DFT results

In4SeS3 [Cm] | HSE06+D3(BJ) | calculated smallest direct gap 1.492 eV | hole mass (harmonic mean over directions) 0.316 m_e | shear modulus (Hill average) 18.38 GPa | Young's modulus (Hill average) 46.92 GPa | Poisson's ratio (Hill average) 0.276
MgCdNb2S7 [No. 5] | WC | volume 24.3 Å³ per atom
ordered Cd0.2Hg0.8S [No. 44] | DFT-PBEsol | shear modulus (Hill average) 16.11 GPa | Young's modulus (Hill average) 44.39 GPa | Poisson's ratio (Hill average) 0.378 | longitudinal speed of sound in a polycrystal 3.404 km/s | transverse speed of sound in a polycrystal 1.509 km/s | elastic Debye temperature 172.8 K
Y3As2Bi [No. 164], -1.6% biaxial strain parallel to (0001) | PET-OMat-S (machine-learned potential) | lowest optical phonon at the zone centre (negative if imaginary) 77.15 cm⁻¹
NiSiP [No. 216], lattice fixed to that of NiAlP | r2SCAN-L | density of states within about 0.2 eV of the Fermi level 0.535 states/eV per atom | mean Fermi velocity 5.554 10⁵ m/s | largest spin moment on one atom 0.001 μB
ordered NbNiGe0.5Si0.5 [No. 99] | r2SCAN+rVV10 | volume 13.8 Å³ per atom
BiPTe2I2 [No. 6] | r2SCAN+D3(BJ) (remark: doubtful) | electron effective mass 0.35 electron masses
MgAg2SnSe4 [I-42m] | DFT-PBEsol | volume 26.8 Å³ per atom
Mg2Zn3S4Se [I-4m2] | DFT-HSE06 (remark: doubtful) | hole mass (harmonic mean over directions) 0.501 m_e
Cu3PS4 [No. 31], -0.5% biaxial strain parallel to (010) | B3PW91 | calculated band gap 2.65 eV
Ti2RuRh [No. 225] | PET-OMat-S (machine-learned potential) | volume 14.8 Å³ per atom
FeAl [No. 74], +2% biaxial strain parallel to (001) | DFT-PBEsol (remark: without LO-TO splitting) | highest zone-center phonon 381 cm⁻¹